gaseous Ti(MeCp)H3, name: trihydrido(methylcyclopentadienyl)titanium; ωB97M-V//ωB97X-D3(BJ); Ti 3d character of the excess-electron orbital in the relaxed anion: 89 %; C 2p character of the excess-electron orbital in the relaxed anion: 6 %; RMS orbital radius of the additional electron in the relaxed negative ion: 1.2 Å